Simulation summary

crystal; system; method; remark; result
amorphous SiO2 with 4.1 OH per nm²; etch step (*O)3Si(OH) + H2O(g) + H2O(g) → (*O)2Si(OH)2 + *OH + H2O(g) (H2O breaking the Si-O back bond, with a second H2O as the proton's relay), at the Si that starts bonded to O at 1.60, O at 1.63, O at 1.64 and O at 1.64 Å, whose 1.64 Å bond breaks, 1.45 nm² cell; transition-state theory on RPBE//r2SCAN+rVV10; "r2SCAN+rVV10 missed its lab check on barriers; a higher saddle may lie on the way; one patch of a glass that a learned potential made; one site of one small amorphous model; the surface is metastable, as it has a lower form"; "log10 of the rate constant of crossing the barrier in s⁻¹ (from the adsorbed state, 25 °C) -15.0; log10 of the rate constant of crossing the barrier in s⁻¹ (from the adsorbed state, 250 °C) -3.8; log10 of the rate constant of crossing the barrier in s⁻¹ (from the adsorbed state, 600 °C) 2.1"
surface step CH₂C(CH₂)O* + O* → CH₂C(CH)O* + OH* on the (101̄5) face of ruthenium; -; r2SCAN+rVV10//rev-vdW-DF2; the same calculation in rev-vdW-DF2 missed its lab check; activation barrier from the separately adsorbed reactants 1.78 eV
non-polar orthorhombic (Pbcn) HfO2 with Mn on 6.25% of the cation sites and compensating vacancies on 3.12% of the O sites; stress-free, one quasi-random Hf30Mn2O62 cell; r2SCAN+rVV10; not checked against measurements; "shortest edge of the pseudocubic cell 4.945 Å; middle edge of the pseudocubic cell 5.188 Å; longest edge of the pseudocubic cell 5.626 Å"
InGaZnO₄ in a low-density amorphous state at 4.75 g/cm³; "Zn atom (neighbours O at 1.89, 1.94, 1.96 and 2.07 Å; nearest metal In at 3.05 Å; 4.71 Å from the defect) at an O vacancy (charge +1; the missing O was bonded to 2 In and 1 Ga; nearest metals Ga at 1.8 Å, In at 2.1 Å, Zn at 3.3 Å, In at 3.5 Å and In at 3.7 Å)"; LAK on r2SCAN geometries; "not checked against measurements; a learned potential made the glass; the isotropic part lacks core polarization; this form is never the stable one in HSE06"; "isotropic ⁶⁷Zn hyperfine coupling 11.4 MHz; principal ⁶⁷Zn hyperfine value (smallest in size) 10.6 MHz; principal ⁶⁷Zn hyperfine value (middle in size) 10.8 MHz; principal ⁶⁷Zn hyperfine value (largest in size) 12.9 MHz"